First-principles data

BaMnP2Se8 in P-3, (10-10) surface, 10.5 Å film | r2SCAN+rVV10 (remark: doubtful: it includes the strain energy of another functional's geometry) | surface energy σ 0.3 J m-2
cubic chromium nitride (001), film thickness 4.1 Å | PBEsol+SOC (remark: not the ground state) | surface energy σ 0.9 J m-2
orthorhombic SSe2Y2 (010) in Immm, film thickness 8.4 Å | mBEEF (remark: doubtful: it includes the strain energy of another functional's geometry) | surface energy σ 0.4 J m-2
orthorhombic Ca2O4Pt (100) in Pbam, film thickness 8.6 Å | vdW-DF-C09 (remark: doubtful: it includes the strain energy of another functional's geometry) | surface energy σ 2.3 J m-2
monoclinic CrGe2LiO6 (010) in C2/c, film thickness 8.5 Å | r2SCAN meta-GGA | surface energy σ 1.9 J m-2
orthorhombic AgRh2Zn3 (010) in Cmmm, film thickness 6.3 Å | r2SCAN meta-GGA | surface energy σ 1.7 J m-2
orthorhombic Mo3V3W2 (100) in Immm, film thickness 4.6 Å | r2SCAN+SOC | surface energy σ 3.6 J m-2
orthorhombic Al5NbRu6 (001) in Immm, film thickness 6.4 Å | DFT (PBEsol) | surface energy σ 2.5 J m-2
tetragonal Ni4PtSc5 (110) in P4/mmm, film thickness 8.9 Å | r2SCAN+rVV10 | surface energy σ 1.6 J m-2
zeta-C3V4 (11-20), film thickness 7.2 Å | N12 (remark: doubtful: it includes the strain energy of another functional's geometry) | surface energy σ 3.4 J m-2
tetragonal Cu2HfPd5 (100) in I4/mmm, film thickness 10.0 Å | DFT (PBEsol) | surface energy σ 2.0 J m-2
rhombohedral Al5IrNi2Rh2 (11-20) in R3m, film thickness 8.3 Å | r2SCAN meta-GGA | surface energy σ 1.8 J m-2